Calculated properties

Formula, System, Functional, Remark, Result
clean (0001) surface of ruthenium, "reaction Ru(EtCp)2 → C14H17Ru* + H* (by C-H scission; Ru(EtCp)2 = bis(ethylcyclopentadienyl)ruthenium) at a full inhibitor layer of phenol (bound by phenol → C6H5O* + ½ H2; 2.5 per nm²), in-plane cell area 1.57 nm²", rev-vdW-DF2//r2SCAN+rVV10, "not checked against measurements; the inhibitors move aside, over an unknown barrier", "transition-state energy (relative to the separated reactants) 1.80 eV; activation barrier (from the adsorbed state) 2.63 eV; shift of the transition-state energy by the inhibitor (inhibited less uninhibited surface, each at its best site) 3.64 eV; reaction energy (from the separated reactants to the adsorbed products) 1.05 eV"
a-HfO2 (6.7 OH/nm²), "reaction C6H4N3* + H2O → benzotriazole + OH* at a full inhibitor layer of benzotriazole (bound by benzotriazole + OH* → C6H4N3* + H2O; 4.2 per nm²), 1.19 nm² periodic slab, gas held at 10 Pa", transition-state theory on optB88-vdW//r2SCAN+rVV10, r2SCAN+rVV10 missed its lab check on layers' densities and losses; one patch of a glass that a learned potential made; the loss may only thin the layer, "log10 of the net rate per site in s⁻¹, ignoring competing reactions (150 °C) 2.3; log10 of the net rate per site in s⁻¹, ignoring competing reactions (250 °C) 3.1; log10 of the net rate per site in s⁻¹, ignoring competing reactions (350 °C) 3.5; log10 of the net rate per site in s⁻¹, ignoring competing reactions (450 °C) 3.8"
bare TiN(100), "reaction C2H5O* → C2H5* + O* at a full inhibitor layer of ethanol (bound by EtOH → C2H5O* + ½ H2; 6.7 per nm²), 1.78 nm² cell", rev-vdW-DF2//r2SCAN+rVV10, r2SCAN+rVV10 missed its lab check on layers' densities and losses; the products may lie far above their lowest places, reaction energy (to the adsorbed products) 0.97 eV
dimerized Si(100)-(2×1) surface saturated with one H atom per dimer atom, "reaction MoO2(acac)2 → MoC10H14O5* + O* (MoO2(acac)2 = bis(acetylacetonato)dioxomolybdenum), in-plane cell area 2.36 nm²", r2SCAN+rVV10, not checked against measurements; other bonds change too, reaction energy (from the separated reactants to the adsorbed products) -1.62 eV